Task: estimate the r²SCAN+rVV10 result for Mn₃PS₈ in R-3m (calculated at 600 K).
Answer: cubic forces at classical thermal displacements percent of harmonic 22, four phonon percent of heat carrying phonons scattering 10 and tunnelling percent of conductivity 2

Q: What does DFT (r2SCAN) give for gamma-BiB3O6 in P21/c (at 300 K)?
A: The cubic forces at classical thermal displacements percent of harmonic is 10, the four phonon percent of heat carrying phonons scattering is 5 and the tunnelling percent of conductivity is 14.

Q: What does DFT (r2SCAN) give for TaPd2 in Immm (at 600 K)?
A: The cubic forces at classical thermal displacements percent of harmonic is 21, the four phonon percent of heat carrying phonons scattering is 14 and the tunnelling percent of conductivity is 3.

Task: estimate the DFT (r2SCAN) result for cadmium selenate (CdSeO₄) in Pmn2₁ (calculated at 300 K).
Answer: cubic forces at classical thermal displacements percent of harmonic 15, four phonon percent of heat carrying phonons scattering 18 and tunnelling percent of conductivity 14

Task: estimate the DFT (r2SCAN) result for lithium strontium orthosilicate (Li₂SrSiO₄) in P3₁21 (calculated at 300 K).
Answer: cubic forces at classical thermal displacements percent of harmonic 16, four phonon percent of heat carrying phonons scattering 4 and tunnelling percent of conductivity 11

Task: estimate the DFT (r2SCAN) result for Ga(SO₄)F in P-1 (calculated at 600 K).
Answer: cubic forces at classical thermal displacements percent of harmonic 18, four phonon percent of heat carrying phonons scattering 36 and tunnelling percent of conductivity 23

Q: What does DFT (r2SCAN) give for ordered In₀.₅Ga₀.₅N in I-42d (calculated at 300 K)?
A: The cubic forces at classical thermal displacements percent of harmonic is 15, the four phonon percent of heat carrying phonons scattering is 4 and the tunnelling percent of conductivity is 0.00.

Task: estimate the DFT (r2SCAN) result for ZnTi(BO3)2 in P21/c (at 300 K).
Answer: cubic forces at classical thermal displacements percent of harmonic 13, four phonon percent of heat carrying phonons scattering 13 and tunnelling percent of conductivity 16

Q: What does r²SCAN+rVV10 give for zirconium(IV) selenide (ZrSe₂) in P6₃mc (calculated at 600 K)?
A: The cubic forces at classical thermal displacements percent of harmonic is 26, the four phonon percent of heat carrying phonons scattering is 11 and the tunnelling percent of conductivity is 4.

Q: What does r²SCAN+rVV10 give for niobium(IV) bromide (NbBr₄) in C2/m (calculated at 300 K)?
A: The cubic forces at classical thermal displacements percent of harmonic is 18, the four phonon percent of heat carrying phonons scattering is 19 and the tunnelling percent of conductivity is 6.

Q: What does DFT (r2SCAN) give for rutile plumbic oxide (calculated at 300 K)?
A: The cubic forces at classical thermal displacements percent of harmonic is 17, the four phonon percent of heat carrying phonons scattering is 12 and the tunnelling percent of conductivity is 2.

Q: What does r²SCAN+U give for InWO4 in Cmmm (at 600 K)?
A: The cubic forces at classical thermal displacements percent of harmonic is 20, the four phonon percent of heat carrying phonons scattering is 10 and the tunnelling percent of conductivity is 4.